Calculated properties

Q: What does hybrid DFT (HSE06) give for Nb2O3 in C2/c?
A: The near-Fermi-level density of states (DOS, window half-width ≈ 0.2 eV) is 0.143 states/eV per atom.